gas-phase DEA reaction CHF3 + e⁻ → CF3⁻ + H by PBE0-D3(BJ)//ωB97X-D3(BJ) (remark: not checked against measurements) → 0 K thermochemical threshold energy 2.82 eV